Simulation summary

Calculations on BaHf(AsO<sub>4</sub>)<sub>2</sub> (C2/m, #12) with r²SCAN yield a frequency of the most intense Raman mode of 893 cm-1, a percent area of the most intense Raman band of 24, a Raman scattering efficiency of the most intense mode of 110 ×10⁻⁹ per cm per sr, a Raman scattering efficiency integrated over the whole spectrum of 430 ×10⁻⁹ per cm per sr and a directionally averaged high-frequency permittivity of 3.04.

Calculations on AgScO<sub>2</sub> (P6<sub>3</sub>/mmc, #194) with r²SCAN yield a frequency of the most intense Raman mode of 399 cm-1, a percent area of the most intense Raman band of 42, a Raman scattering efficiency of the most intense mode of 110 ×10⁻⁹ per cm per sr, a Raman scattering efficiency integrated over the whole spectrum of 270 ×10⁻⁹ per cm per sr and a directionally averaged high-frequency permittivity of 5.38.

With r²SCAN, we obtain for Sr<sub>3</sub>La(CN<sub>2</sub>)<sub>2</sub>F<sub>5</sub> (Cm, #8) a frequency of the most intense Raman mode of 93 cm-1, a percent area of the most intense Raman band of 14, a Raman scattering efficiency of the most intense mode of 69 ×10⁻⁹ per cm per sr, a Raman scattering efficiency integrated over the whole spectrum of 510 ×10⁻⁹ per cm per sr and a directionally averaged high-frequency permittivity of 3.06.

Calculations on BaCu<sub>2</sub>O<sub>2</sub> (I4<sub>1</sub>/amd, #141) with r²SCAN yield a frequency of the most intense Raman mode of 548 cm-1, a percent area of the most intense Raman band of 46, a Raman scattering efficiency of the most intense mode of 68 ×10⁻⁹ per cm per sr, a Raman scattering efficiency integrated over the whole spectrum of 150 ×10⁻⁹ per cm per sr and a directionally averaged high-frequency permittivity of 5.54.

With r²SCAN, we obtain for Al<sub>5</sub>C<sub>3</sub>N (P6<sub>3</sub>mc, #186) a frequency of the most intense Raman mode of 892 cm-1, a percent area of the most intense Raman band of 57, a Raman scattering efficiency of the most intense mode of 1000 ×10⁻⁹ per cm per sr, a Raman scattering efficiency integrated over the whole spectrum of 1800 ×10⁻⁹ per cm per sr and a directionally averaged high-frequency permittivity of 6.48.

Calculations on Mg<sub>2</sub>Cd<sub>2</sub>Te<sub>3</sub>Se (C2, #5) with r²SCAN+rVV10 and r²SCAN yield a frequency of the most intense Raman mode of 58 cm-1, a percent area of the most intense Raman band of 41, a Raman scattering efficiency of the most intense mode of 340 ×10⁻⁹ per cm per sr, a Raman scattering efficiency integrated over the whole spectrum of 840 ×10⁻⁹ per cm per sr and a directionally averaged high-frequency permittivity of 5.85.

Calculations on strontium selenite (P2<sub>1</sub>/m, #11) with r²SCAN yield a frequency of the most intense Raman mode of 808 cm-1, a percent area of the most intense Raman band of 38, a Raman scattering efficiency of the most intense mode of 280 ×10⁻⁹ per cm per sr, a Raman scattering efficiency integrated over the whole spectrum of 720 ×10⁻⁹ per cm per sr and a directionally averaged high-frequency permittivity of 3.24.

Calculations on lead chloride hydroxide (C2/m, #12) with r²SCAN+rVV10 and r²SCAN yield a frequency of the most intense Raman mode of 109 cm-1, a percent area of the most intense Raman band of 24, a Raman scattering efficiency of the most intense mode of 350 ×10⁻⁹ per cm per sr, a Raman scattering efficiency integrated over the whole spectrum of 1400 ×10⁻⁹ per cm per sr and a directionally averaged high-frequency permittivity of 4.32.

Calculations on full-Heusler Fe<sub>2</sub>VSn with r²SCAN yield a frequency of the most intense Raman mode of 226 cm-1.

Calculations on Ba4SrO5 (I4/m) with r²SCAN yield a frequency of the most intense Raman mode of 292 cm-1, a percent area of the most intense Raman band of 51, a Raman scattering efficiency of the most intense mode of 16 ×10⁻⁹ per cm per sr, a Raman scattering efficiency integrated over the whole spectrum of 32 ×10⁻⁹ per cm per sr and a directionally averaged high-frequency permittivity of 3.83.

Calculations on gahnite (zinc aluminate) with r²SCAN yield a frequency of the most intense Raman mode of 660 cm-1, a percent area of the most intense Raman band of 67, a Raman scattering efficiency of the most intense mode of 12 ×10⁻⁹ per cm per sr, a Raman scattering efficiency integrated over the whole spectrum of 18 ×10⁻⁹ per cm per sr and a directionally averaged high-frequency permittivity of 3.22.

Calculations on Ag<sub>2</sub>BeGeSe<sub>4</sub> (I-4, #82) with r²SCAN yield a frequency of the most intense Raman mode of 204 cm-1, a percent area of the most intense Raman band of 46, a Raman scattering efficiency of the most intense mode of 14000 ×10⁻⁹ per cm per sr, a Raman scattering efficiency integrated over the whole spectrum of 29000 ×10⁻⁹ per cm per sr and a directionally averaged high-frequency permittivity of 8.03.

With r²SCAN, we obtain for weberite-type Y<sub>3</sub>TaO<sub>7</sub> (C222<sub>1</sub>, #20) a frequency of the most intense Raman mode of 791 cm-1, a percent area of the most intense Raman band of 19, a Raman scattering efficiency of the most intense mode of 100 ×10⁻⁹ per cm per sr, a Raman scattering efficiency integrated over the whole spectrum of 540 ×10⁻⁹ per cm per sr and a directionally averaged high-frequency permittivity of 4.19.

Calculations on zinc-blende gallium(III) antimonide with r²SCAN+rVV10 and r²SCAN yield a frequency of the most intense Raman mode of 227 cm-1 and a directionally averaged high-frequency permittivity of 15.17. As measured, it has an electronic permittivity of 14 (zincblende, 300 K, square of refractive index).

With r²SCAN, we obtain for changchengite (BiIrS) a frequency of the most intense Raman mode of 135 cm-1, a percent area of the most intense Raman band of 42, a Raman scattering efficiency of the most intense mode of 33000 ×10⁻⁹ per cm per sr, a Raman scattering efficiency integrated over the whole spectrum of 77000 ×10⁻⁹ per cm per sr and a directionally averaged high-frequency permittivity of 19.40.

With r²SCAN, we obtain for La2AgCuO2Te2 (P-4m2) a frequency of the most intense Raman mode of 66 cm-1, a percent area of the most intense Raman band of 30, a Raman scattering efficiency of the most intense mode of 740 ×10⁻⁹ per cm per sr, a Raman scattering efficiency integrated over the whole spectrum of 2500 ×10⁻⁹ per cm per sr and a directionally averaged high-frequency permittivity of 7.68.

Calculations on LaCuO<sub>3</sub> (Ama2, #40) with r²SCAN yield a frequency of the most intense Raman mode of 663 cm-1, a percent area of the most intense Raman band of 30, a Raman scattering efficiency of the most intense mode of 2500 ×10⁻⁹ per cm per sr, a Raman scattering efficiency integrated over the whole spectrum of 8300 ×10⁻⁹ per cm per sr and a directionally averaged high-frequency permittivity of 6.16.

With r²SCAN, we obtain for MgAu<sub>2</sub>(SO<sub>4</sub>)<sub>4</sub> (Fdd2, #43) a frequency of the most intense Raman mode of 1234 cm-1, a percent area of the most intense Raman band of 20, a Raman scattering efficiency of the most intense mode of 740 ×10⁻⁹ per cm per sr, a Raman scattering efficiency integrated over the whole spectrum of 3600 ×10⁻⁹ per cm per sr and a directionally averaged high-frequency permittivity of 3.20.

With r²SCAN+rVV10 and r²SCAN, we obtain for Na<sub>4</sub>SnSe<sub>4</sub> (P-42<sub>1</sub>c, #114) a frequency of the most intense Raman mode of 196 cm-1, a percent area of the most intense Raman band of 43, a Raman scattering efficiency of the most intense mode of 1200 ×10⁻⁹ per cm per sr, a Raman scattering efficiency integrated over the whole spectrum of 2900 ×10⁻⁹ per cm per sr and a directionally averaged high-frequency permittivity of 4.45.

With r²SCAN, we obtain for RbGaCr2O8 (C2/m) a frequency of the most intense Raman mode of 967 cm-1, a percent area of the most intense Raman band of 34, a Raman scattering efficiency of the most intense mode of 360 ×10⁻⁹ per cm per sr, a Raman scattering efficiency integrated over the whole spectrum of 1100 ×10⁻⁹ per cm per sr and a directionally averaged high-frequency permittivity of 3.23.

Calculations on MgCdTeSe (Cc, #9) with r²SCAN+rVV10 and r²SCAN yield a frequency of the most intense Raman mode of 62 cm-1, a percent area of the most intense Raman band of 33, a Raman scattering efficiency of the most intense mode of 250 ×10⁻⁹ per cm per sr, a Raman scattering efficiency integrated over the whole spectrum of 750 ×10⁻⁹ per cm per sr and a directionally averaged high-frequency permittivity of 5.65.

With r²SCAN, we obtain for potassium fluoroboratoberyllate (R32, #155) a frequency of the most intense Raman mode of 347 cm-1, a percent area of the most intense Raman band of 34, a Raman scattering efficiency of the most intense mode of 6.8 ×10⁻⁹ per cm per sr, a Raman scattering efficiency integrated over the whole spectrum of 20 ×10⁻⁹ per cm per sr and a directionally averaged high-frequency permittivity of 2.15.

Calculations on half-Heusler HfPdSn (F-43m, #216) with r²SCAN yield a frequency of the most intense Raman mode of 151 cm-1, a percent area of the most intense Raman band of 83, a Raman scattering efficiency of the most intense mode of 8100 ×10⁻⁹ per cm per sr, a Raman scattering efficiency integrated over the whole spectrum of 9800 ×10⁻⁹ per cm per sr and a directionally averaged high-frequency permittivity of 17.29.

Calculations on Sb<sub>4</sub>Se<sub>3</sub>S<sub>3</sub> (P2<sub>1</sub>/m, #11) with r²SCAN+rVV10 and r²SCAN yield a frequency of the most intense Raman mode of 311 cm-1, a percent area of the most intense Raman band of 12, a Raman scattering efficiency of the most intense mode of 12000 ×10⁻⁹ per cm per sr, a Raman scattering efficiency integrated over the whole spectrum of 100000 ×10⁻⁹ per cm per sr and a directionally averaged high-frequency permittivity of 12.35.

With r²SCAN+rVV10 and r²SCAN, we obtain for Sr<sub>4</sub>BiAsO (I4mm, #107) a frequency of the most intense Raman mode of 95 cm-1, a percent area of the most intense Raman band of 45, a Raman scattering efficiency of the most intense mode of 340 ×10⁻⁹ per cm per sr, a Raman scattering efficiency integrated over the whole spectrum of 750 ×10⁻⁹ per cm per sr and a directionally averaged high-frequency permittivity of 7.35.

With r²SCAN, we obtain for Ag<sub>2</sub>BiAlS<sub>4</sub> (Pmn2<sub>1</sub>, #31) a frequency of the most intense Raman mode of 226 cm-1, a percent area of the most intense Raman band of 23, a Raman scattering efficiency of the most intense mode of 2000 ×10⁻⁹ per cm per sr, a Raman scattering efficiency integrated over the whole spectrum of 8800 ×10⁻⁹ per cm per sr and a directionally averaged high-frequency permittivity of 6.92.

With r²SCAN, we obtain for baddeleyite-type hafnium(IV) oxide a frequency of the most intense Raman mode of 494 cm-1, a percent area of the most intense Raman band of 19, a Raman scattering efficiency of the most intense mode of 91 ×10⁻⁹ per cm per sr, a Raman scattering efficiency integrated over the whole spectrum of 480 ×10⁻⁹ per cm per sr and a directionally averaged high-frequency permittivity of 4.54. Measurements on HfO2 (phase not stated) find an electronic permittivity of 4 (from refractive index squared).

With r²SCAN+rVV10 and r²SCAN, we obtain for InAlSe<sub>3</sub> (Cmc2<sub>1</sub>, #36) a frequency of the most intense Raman mode of 81 cm-1, a percent area of the most intense Raman band of 28, a Raman scattering efficiency of the most intense mode of 2200 ×10⁻⁹ per cm per sr, a Raman scattering efficiency integrated over the whole spectrum of 7700 ×10⁻⁹ per cm per sr and a directionally averaged high-frequency permittivity of 6.73.

With r²SCAN, we obtain for alpha-zinc diphosphide (P4<sub>3</sub>2<sub>1</sub>2, #96) a frequency of the most intense Raman mode of 421 cm-1, a percent area of the most intense Raman band of 19, a Raman scattering efficiency of the most intense mode of 580 ×10⁻⁹ per cm per sr, a Raman scattering efficiency integrated over the whole spectrum of 3100 ×10⁻⁹ per cm per sr and a directionally averaged high-frequency permittivity of 9.01.

Calculations on La2ZnPtO6 (P21/c) with r²SCAN yield a frequency of the most intense Raman mode of 638 cm-1, a percent area of the most intense Raman band of 38, a Raman scattering efficiency of the most intense mode of 1800 ×10⁻⁹ per cm per sr, a Raman scattering efficiency integrated over the whole spectrum of 4900 ×10⁻⁹ per cm per sr and a directionally averaged high-frequency permittivity of 5.76.

With r²SCAN, we obtain for ZnTeO<sub>4</sub> (Pnc2, #30) a frequency of the most intense Raman mode of 722 cm-1, a percent area of the most intense Raman band of 74, a Raman scattering efficiency of the most intense mode of 1800 ×10⁻⁹ per cm per sr, a Raman scattering efficiency integrated over the whole spectrum of 2400 ×10⁻⁹ per cm per sr and a directionally averaged high-frequency permittivity of 4.52.

With r²SCAN, we obtain for Ge2ON2 (Cmc21) a frequency of the most intense Raman mode of 211 cm-1, a percent area of the most intense Raman band of 61, a Raman scattering efficiency of the most intense mode of 320 ×10⁻⁹ per cm per sr, a Raman scattering efficiency integrated over the whole spectrum of 530 ×10⁻⁹ per cm per sr and a directionally averaged high-frequency permittivity of 3.83.